According to r2SCAN, an O atom (bonded to 2 Ga and 1 Zn; 3.49 Å from the defect) at an O vacancy holding two H (charge +2; as one H on metal and a hydroxyl; the missing O was bonded to 2 In and 1 Ga; nearest metals Ga at 1.9 Å, In at 2.0 Å, In at 2.3 Å, Ga at 3.3 Å and Zn at 3.6 Å) in amorphous InGaZnO₄ generated with a cooling rate of 3 K/ps (remark: such values missed their lab check; a learned potential made the glass) has an oxygen-17 quadrupolar coupling C_Q of 5.42 MHz and a quadrupolar asymmetry of 0.43.